DFT results

Q: What does PBEsol give for a (110)-oriented film of Zr2TiCu (≈11-Å-thick layer)?
A: The electronic density of states near the Fermi level (within about 0.2 eV) is 1.308 states/eV per atom.

Q: What does PBEsol give for a (010)-oriented surface of orthorhombic CaTi2N3 (Immm) (film thickness 8.3 Å)?
A: The electronic density of states near the Fermi level (within about 0.2 eV) is 0.331 states/eV per atom.

Q: What does OFR2 give for Ta2S (P4/nmm)?
A: The electronic density of states near the Fermi level (within about 0.2 eV) is 0.548 states/eV per atom.

Q: What does PBEsol give for a (10-10)-oriented surface of trigonal SrScPt2Ga2 (P-3m1) (film thickness 11.4 Å)?
A: The electronic density of states near the Fermi level (within about 0.2 eV) is 0.704 states/eV per atom.

Q: What does HSE06 give for a (010)-oriented surface of monoclinic Sc6PAs5 (C2/m) (film thickness 17.1 Å)?
A: The electronic density of states near the Fermi level (within about 0.2 eV) is 0.126 states/eV per atom.

Q: What does r2SCAN give for a (001)-oriented surface of orthorhombic Sc5ZrRu6 (Immm) (film thickness 20.2 Å)?
A: The electronic density of states near the Fermi level (within about 0.2 eV) is 0.679 states/eV per atom.

Q: What does LDA give for RuO2 (C2/m)?
A: The electronic density of states near the Fermi level (within about 0.2 eV) is 0.561 states/eV per atom.

Task: estimate the HSEsol result for a (100)-oriented surface of monoclinic HfNb5C4 (C2/m) (film thickness 19.9 Å).
Answer: electronic density of states near the Fermi level (within about 0.2 eV) 0.352 states/eV per atom

Task: estimate the r2SCAN+SOC result for a (100)-oriented surface of tetragonal In2BSb3 (I-4m2) (film thickness 8.5 Å).
Answer: electronic density of states near the Fermi level (within about 0.2 eV) 0.144 states/eV per atom

Q: What does PBEsol give for a (10-10)-oriented film of SmCd2 (thickness ~9 Å, Ag replacing the outermost Cd atoms)?
A: The electronic density of states near the Fermi level (within about 0.2 eV) is 3.530 states/eV per atom, the spin polarization near EF is 83.87 % and the maximum spin magnetic moment on a single atom is 5.640 μB.

Q: What does r2SCAN give for the (311) surface of Ra2Sn (Fm-3m) (10.2 Å film)?
A: The electronic density of states near the Fermi level (within about 0.2 eV) is 0.920 states/eV per atom.

Q: What does r2SCAN give for a (11-20)-oriented surface of rhombohedral Pd3Ge4 (R-3m) (film thickness 7.9 Å)?
A: The electronic density of states near the Fermi level (within about 0.2 eV) is 0.456 states/eV per atom.

Task: estimate the optB86b-vdW result for monoclinic LaTiO3 (lanthanum titanium trioxide) (C2/m).
Answer: electronic density of states near the Fermi level (within about 0.2 eV) 0.273 states/eV per atom

Task: estimate the SOGGA result for the (10-10) surface of Mo3Co3Al2 (R32) (8.0 Å film).
Answer: electronic density of states near the Fermi level (within about 0.2 eV) 1.100 states/eV per atom

Q: What does PBEsol give for a (110)-oriented surface of tetragonal Ta8Ni (I4/mmm) (film thickness 6.7 Å)?
A: The electronic density of states near the Fermi level (within about 0.2 eV) is 1.212 states/eV per atom.

Q: What does r2SCAN give for the (101) surface of Ti4GeSi (P4/mcc) (5.8 Å film)?
A: The electronic density of states near the Fermi level (within about 0.2 eV) is 0.858 states/eV per atom.

Q: What does optB88-vdW give for a (110)-oriented surface of cubic TiPd2In (Fm-3m) (film thickness 4.5 Å)?
A: The electronic density of states near the Fermi level (within about 0.2 eV) is 1.123 states/eV per atom.

Task: estimate the AM05 result for the (110) surface of FeRh5Ga4 (P4/mmm) (4.2 Å film).
Answer: electronic density of states near the Fermi level (within about 0.2 eV) 0.699 states/eV per atom and maximum spin magnetic moment on a single atom 3.259 μB

Q: What does HSE06 give for a (110)-oriented surface of tetragonal WNi3Zn2 (P4/mmm) (film thickness 7.5 Å)?
A: The electronic density of states near the Fermi level (within about 0.2 eV) is 0.414 states/eV per atom.

Task: estimate the r2SCAN result for a (11-20)-oriented surface of rhombohedral Sc4C2F (R-3m) (film thickness 6.6 Å).
Answer: electronic density of states near the Fermi level (within about 0.2 eV) 0.593 states/eV per atom

Task: estimate the HSE06 result for hexagonal NbRuCo (P63/mmc).
Answer: electronic density of states near the Fermi level (within about 0.2 eV) 0.489 states/eV per atom

Task: estimate the HSE06 result for the (101) surface of TaAl (I41/amd) (10.7 Å film).
Answer: electronic density of states near the Fermi level (within about 0.2 eV) 0.515 states/eV per atom

Task: estimate the r2SCAN result for a (100)-oriented surface of tetragonal SrCuZnGe2 (P4/nmm) (film thickness 8.6 Å) (remark: doubtful).
Answer: electronic density of states near the Fermi level (within about 0.2 eV) 0.438 states/eV per atom

Q: What does BEEF-vdW give for a (010)-oriented surface of orthorhombic MgMnZn6 (Amm2) (film thickness 8.3 Å)?
A: The electronic density of states near the Fermi level (within about 0.2 eV) is 0.553 states/eV per atom, the spin polarization near EF is -12.40 % and the maximum spin magnetic moment on a single atom is 2.740 μB.

Task: estimate the r2SCAN result for orthorhombic Pt4CuAl3 (Fmmm).
Answer: electronic density of states near the Fermi level (within about 0.2 eV) 0.197 states/eV per atom

Task: estimate the PBEsol result for orthorhombic Co7Cu (Imm2).
Answer: electronic density of states near the Fermi level (within about 0.2 eV) 0.918 states/eV per atom, spin polarization near EF -65.64 %, modulus of rigidity (Hill average) 103.6 GPa, E_VRH 270.6 GPa, maximum spin magnetic moment on a single atom 1.665 μB and νH 0.306

Task: estimate the BEEF-vdW result for monoclinic Fe2IrRh6 (C2/m).
Answer: electronic density of states near the Fermi level (within about 0.2 eV) 1.244 states/eV per atom, spin polarization near EF 21.05 % and maximum spin magnetic moment on a single atom 2.723 μB

Q: What does PBEsol give for a (100)-oriented surface of tetragonal Ti2Co2Pd (P4/mbm) (film thickness 13.5 Å)?
A: The electronic density of states near the Fermi level (within about 0.2 eV) is 0.985 states/eV per atom.

Q: What does HSE06 give for a (10-10)-oriented surface of hexagonal HfRhAs (P-62m) (film thickness 5.7 Å)?
A: The electronic density of states near the Fermi level (within about 0.2 eV) is 0.569 states/eV per atom.

Task: estimate the LDA result for a (10-10)-oriented surface of hexagonal Pd5Zn (P-62m) (film thickness 16.3 Å).
Answer: electronic density of states near the Fermi level (within about 0.2 eV) 1.565 states/eV per atom

Task: estimate the r2SCAN result for the (010) surface of SrLaO4 (Cm) (6.1 Å film).
Answer: electronic density of states near the Fermi level (within about 0.2 eV) 1.230 states/eV per atom

Q: What does PBEsol give for a (100)-oriented surface of tetragonal FeCo3 (I4/mmm) (film thickness 7.0 Å)?
A: The electronic density of states near the Fermi level (within about 0.2 eV) is 1.262 states/eV per atom, the spin polarization near EF is -67.46 % and the maximum spin magnetic moment on a single atom is 2.877 μB.